First-principles data

quartz (silicon dioxide) (No. 154), Hf replacing Si paired with interstitial H, total spin moment of 0 μB in the +1 charge state and 1 μB in the 0 charge state
functional: HISS
remark: one charge is never the lowest (negative U); such barriers missed their lab check, and real ones can be far lower
Marcus activation energy for electron capture by the defect in charge state +1: 0.06 eV

monoclinic hafnium dioxide, Sr replacing Hf paired with interstitial H, total spin moment of 1 μB in the 0 charge state and 0 μB in the -1 charge state
functional: r²SCAN
remark: one charge is never the lowest (negative U); from an extrapolated curve; such barriers missed their lab check, and real ones can be far lower
Marcus activation energy for electron capture by the defect in charge state 0: 2.14 eV

elemental silicon (Si), Sb substitutional paired with interstitial Cl, overall spin moment 1 μB when the defect charge is +1, 0 μB when it is 0, metastable arrangement when it is 0
functional: HISS
remark: one charge is never the lowest (negative U); the pair isn't bound at some charges; one vibration describes it poorly; such barriers missed their lab check, and real ones can be far lower
Marcus activation energy for electron capture by the defect in charge state +1: 0.00 eV

4H-carborundum, O replacing C paired with a Si monovacancy, hk configuration, C(h) and Si(k) sites, total magnetic moment 1 μ_B for q = +1 and 2 μ_B for q = 0
functional: HISS
remark: may be a broken-symmetry spin state; such barriers missed their lab check, and real ones can be far lower
Marcus activation energy for electron capture by the defect in charge state +1: 2.40 eV
classical hole trapping barrier from configuration-coordinate potential energy curves, defect charge 0 before capture: 0.81 eV
Marcus activation energy for hole capture by the defect in charge state 0: 1.00 eV